Compound, Theory, Remark, Segregation energy relative to the same defect in bulk WSi2 (negative = favourable) [eV]
diffusion of the interstitial H along the (103)[010] symmetric tilt grain boundary in C11b WSi2, DFT-PBEsol, not checked against measurements, -0.15